TiWO4 [Pmma] by PET-MAD-S 1.6 (machine-learned potential) → volume 11.3 Å³ per atom
zinc-blende AlP [F-43m] by GFN1-xTB (tight binding) → volume 21.5 Å³ per atom